Calculated properties

Formula, Symmetry, Theory, Result
Hf2MgS4, C2/m, DFT (r2SCAN), stiffness matrix element C11 117 GPa; stiffness matrix element C12 34.2 GPa; stiffness matrix element C13 57.8 GPa; stiffness matrix element C22 163 GPa; stiffness matrix element C23 51.1 GPa; stiffness matrix element C33 131 GPa
AlAs3O9, Cc, DFT (r2SCAN), stiffness matrix element C11 114 GPa; stiffness matrix element C12 51.0 GPa; stiffness matrix element C13 23.3 GPa; stiffness matrix element C22 135 GPa; stiffness matrix element C23 40.6 GPa; stiffness matrix element C33 91.9 GPa
C16H16CoN2O4, P-1, r2SCAN+rVV10, stiffness matrix element C45 -5.0 GPa; stiffness matrix element C46 -8.4 GPa; stiffness matrix element C56 -2.9 GPa
ZrTiCu, P4/mmm, DFT (r2SCAN), stiffness matrix element C11 192 GPa; stiffness matrix element C12 70.1 GPa; stiffness matrix element C13 103 GPa; stiffness matrix element C33 161 GPa; stiffness matrix element C44 72.1 GPa; stiffness matrix element C66 44.5 GPa